formula  space group  method  formation energy [eV per atom]
trigonal GaCr6MgLiC3  P312, no. 149  r2SCAN  0.06
hexagonal GaP3N6  P6/mmm, no. 191  r2SCAN+rVV10  -0.29